Simulation summary

Compound	Case	Functional	Shortest non-bonded adsorbate H to surface H distance [Å]
Zr(NEtMe)4 adsorbed on 4H-SiC(0001), with one H on each top Si atom	coverage 0.64 per nm², intact	r²SCAN+rVV10	2.27